Calculated properties

amorphous SiO2 with 4.1 OH/nm², band of the O-H stretch of weakly hydrogen-bonded OH bonded to Hf and Si (one mode per cell) at the reacting site after the step O-H* + O-Hf(OMe)3* → (O)2Hf(OMe)2* + MeOH (earlier: Hf(OMe)4 monomer binds at O-H and loses OMe as MeOH), in-plane cell area of 1.5 nm²
functional: r²SCAN+rVV10
remark: such values missed their lab check in r2SCAN+rVV10; one small patch, and a learned potential made the glass; the product may have lower forms
harmonic wavenumber: 3715 cm-1
harmonic wavenumber with D in place of H: 2704 cm-1